According to optB86b-vdW, an As_Ge center in cubic HfGe [Fm-3m] (substituted fraction x = 1/16) has a density of states within about 0.4 eV of the Fermi level of 0.284 states/eV per atom.

At the HSEsol level, tetragonal Ti₂MnIr₂CuGa₂ [P-4m2] shows a density of states within about 0.4 eV of the Fermi level of 0.242 states/eV per atom.

At the HSE06 level, rhombohedral Hf₂C [R-3m] (remark: doubtful: it includes the strain energy of another functional's geometry) shows an energy of formation of -0.77 eV per atom.

At the vdW-DF2 level, Rh substituting for Ti in δ′-Ti2N [I41/amd] (1 in 20) (remark: doubtful: it includes the strain energy of another functional's geometry) shows a substitution energy of 1.94 eV.

According to HISS, a (100) thin film of RuIn₃ (ca. 10 Å thick, outermost indium exchanged for thallium) has a calculated band gap of 0.00 eV.

At the MACE-MPA-0 (machine-learned potential) level, tetragonal Hf₃Zn₂In [P4/mmm] shows an elastic constant C44 of 77.98 GPa, a Poisson's ratio (Hill average) of 0.308, a longitudinal speed of sound in a polycrystal of 3.825 km/s, a transverse speed of sound in a polycrystal of 2.017 km/s and an elastic Debye temperature of 250.5 K.

According to HISS, the (001) facet of orthorhombic RbI₃ [Pnma] (d_slab = 14.7 Å) has a calculated band gap of 3.26 eV.

At the HSE06 level, the (001) surface of HfCo4Ge6 [I-42m] (4.3 Å film) shows a density of states within about 0.2 eV of the Fermi level of 0.411 states/eV per atom.

At the optB88-vdW level, a Tl_Al center (site 1 of 5) in monoclinic ordered In₀.₁₂₅Ga₀.₂₅Al₀.₆₂₅As [Cm] (substituted fraction x = 1/10) (remark: doubtful: it includes the strain energy of another functional's geometry) shows a substitution energy of 1.72 eV.

At the r2SCAN level, a (001) thin film of Ti₃Ni (ca. 8 Å thick, outermost nickel exchanged for iron) shows a density of states within about 0.2 eV of the Fermi level of 1.151 states/eV per atom.

At the EAM (force field) level, CoNi2Cu2 [P-3m1] shows a bulk modulus of 148 GPa.

According to PBE0, monoclinic HgZn₂SSe₂ [Pm] has a calculated widest gap near the Fermi level of 1.961 eV and a calculated gap between filled and empty levels of 1.961 eV.

At the HSE06 level, the (010) facet of monoclinic AcCN₂F [P2₁/m] (d_slab = 12.3 Å) shows a calculated band gap of 4.32 eV.

According to r2SCAN, a V_W⁰ center in tetragonal NbWO₄ [I4₁md] (calculated in a cell of 36 atoms) has a mean outward shift of the defect site's first shell of neighbours of 0.211 Å and a largest shift of a host atom of 0.294 Å.

According to WC, the (001) facet of orthorhombic TlI₃ [Pnma] (d_slab = 14.4 Å) (remark: doubtful: it includes the strain energy of another functional's geometry) has a surface energy of 0.11 J/m².

According to PET-OMat-S (machine-learned potential), Sc5ZrP6 [C2/m] has a volume of 18.7 Å³ per atom.

According to MACE-MPA-0 (machine-learned potential), NiAu4Ag [P4/mmm] has a shear modulus (Hill average) of 28.75 GPa, a Young's modulus (Hill average) of 80.09 GPa, an elastic constant C11 of 166.2 GPa, an elastic constant C12 of 97.47 GPa, an elastic constant C13 of 114.5 GPa and an elastic constant C33 of 138.9 GPa.

According to rev-vdW-DF2, Sn3GeS4Se2Te2 [Cm] (remark: doubtful: the cell and its end members may not have kept one structure) has an energy of mixing from Ge2S2SeTe and Sn2S2SeTe in the Pm structure of 3.672 meV/atom.

According to PBE0, a N_P center (site 2 of 2) in monoclinic In₄Ga₃P₂As₅ [Cm] (substituted fraction x = 1/6) has a calculated widest gap near the Fermi level of 0.600 eV and a calculated gap between filled and empty levels of 0.600 eV.

According to rMS-RPBEl, a P_N center (next to 3 Mo and 2 Zr) in hexagonal ZrMoN₂ [P-6m2] (substituted fraction x = 1/16) has a density of states within about 0.4 eV of the Fermi level of 0.420 states/eV per atom.

At the r2SCAN+rVV10 level, the (111) facet of cubic Ni₈N [Fm-3m] (d_slab = 12.3 Å) shows a surface energy of 2.45 J/m².

At the PBEsol level, a Hf_Cd center in chalcopyrite CdGeP₂ [I-42d] (substituted fraction x = 1/16) (remark: doubtful: the moment doesn't fit the electron count, so bands are partly filled on this k-mesh) shows a net spin moment of the cell of 1.761 μB and a largest spin moment on one atom of 0.454 μB.

According to r2SCAN, a V_Cu⁰ center in cubic Cu₆NbO₈ [Fm-3m] (calculated in a cell of 30 atoms) has a mean outward shift of the defect site's first shell of neighbours of 0.186 Å and a largest shift of a host atom of 0.215 Å.

At the SevenNet-l3i5 (machine-learned potential) level, a F_O center (site 4 of 4) in monoclinic LaBiO₄ [P2₁/c] (substituted fraction x = 1/16) shows a substitution energy of -2.08 eV.

At the GAM level, Hf2AgCu [P4mm] (remark: doubtful: it includes the strain energy of another functional's geometry) shows an energy of formation of 0.01 eV per atom.

According to r2SCAN, the (11-20) facet of rhombohedral ordered Mg₀.₂Hg₀.₆Zn₀.₂Te [R3m] (d_slab = 4.5 Å) has a surface energy of 0.17 J/m².

According to HSE06, a V_Mo⁰ center (site 3 of 3) in a sheet of NbMo₃S₈ (calculated in a cell of 36 atoms) has a work function of 6.18 eV.

According to r2SCAN, a Li_Pd center in cubic PdAl₂ [Fm-3m] (substituted fraction x = 1/8) has a lattice constant a of 5.909 Å, a mean distance from the doped site to its 8 nearest neighbours of 2.599 Å and a change in volume per atom of 0.325 %.

According to HSE06, an Al_Si center in orthorhombic Y₂Cu₃Si [Pmm2] (substituted fraction x = 1/4) has a density of states within about 0.4 eV of the Fermi level of 0.439 states/eV per atom.

At the MVS level, triclinic Y₁₆Sc₃Al₅O₃₆ [P1] shows a mean electron mass of 0.67 electron masses.

At the r2SCAN level, an In_Zn center (site 1 of 2) in orthorhombic ZnTe [Pmmn] (substituted fraction x = 1/12) (remark: doubtful) shows a net spin moment of the cell of 0.222 μB and a largest spin moment on one atom of 0.033 μB.

According to r2SCAN, orthorhombic CsHg₂TlSe₄ [I222] (remark: doubtful: two programs disagree under PBEsol) has a reflectance at 589 nm of 28.47 %, a refractive index at 589 nm of 3.273 and an extinction coefficient at 589 nm of 0.211.